Calculated properties

crystal; space group; case; method; density-of-states mass of the holes by G0W0 [mₑ]
ordered Rb₁.₅Na₀.₅Te; #72; -; G0W0 from r2SCAN, with spin-orbit coupling where it matters, at 300 K; 10.76
InSbTe₃; #160; -; G0W0 from r2SCAN, with spin-orbit coupling where it matters, at 300 K; 0.58
Pb₃Ga₃SbSi₂O₁₄; #150; -; G0W0 from r2SCAN, with spin-orbit coupling where it matters, at 300 K; 1.88
ordered Mg₀.₅Zn₀.₅S; #115; -; G0W0 from r2SCAN, with spin-orbit coupling where it matters, at 300 K; 2.12
calcite-type ScBO₃; #167; -; G0W0 from r2SCAN, with spin-orbit coupling where it matters, at 300 K; 13.30
AgMg₂GaS₄; #31; start: r²SCAN, carriers: holes; G0W0 from r2SCAN, with spin-orbit coupling where it matters, at 300 K; 6.94
NaGaP; C2/m; -; G0W0 from r2SCAN, with spin-orbit coupling where it matters, at 300 K; 1.31
ScInTe₃; #36; -; G0W0 from r2SCAN, with spin-orbit coupling where it matters, at 300 K; 0.56
LuBi₃O₆; #148; -; G0W0 from r2SCAN, with spin-orbit coupling where it matters, at 300 K; 10.51
Ca₄Bi₂O; #139; -; G0W0 from r2SCAN, with spin-orbit coupling where it matters, at 300 K; 0.39
CaSbO₂Cl; #63; -; G0W0 from r2SCAN, with spin-orbit coupling where it matters, at 300 K; 8.64
ordered Ga₀.₂₅Al₀.₇₅N; #6; -; G0W0 from r2SCAN, with spin-orbit coupling where it matters, at 300 K; 2.64
ordered RaZr₀.₇₅Ti₀.₂₅O₃; #123; -; G0W0 from r2SCAN, with spin-orbit coupling where it matters, at 300 K; 2.26
LiCaBi; #62; -; G0W0 from r2SCAN, with spin-orbit coupling where it matters, at 300 K; 0.20
K₂HfO₃; #193; -; G0W0 from r2SCAN, with spin-orbit coupling where it matters, at 300 K; 2.71
wurtzite MgTe; -; -; G0W0 from r2SCAN, with spin-orbit coupling where it matters, at 300 K; 0.95